DFT results

crystal & space group & functional & remark & result \\
\hline
NaO4PrTi & P4/nmm, No. 129 & r2SCAN & 4f moments left out & net magnetization 0.0 Bohr magnetons per atom \\
Ni3S4U & Pm-3n, No. 223 & r2SCAN & - & maximum on-site magnetic moment 2.00 μ_B; spontaneous magnetization 0.20 T; absolute spin polarisation at the Fermi level 4 %; energy advantage of parallel spin alignment over the best alternative arrangement 25 meV per magnetic atom \\